Calculated properties

DFT-PBEsol predicts that Mn$_{2}$SeTe [R3m, no. 160] (spins ferromagnetic) has a net magnetic moment μ of 2.4 Bohr magnetons per atom.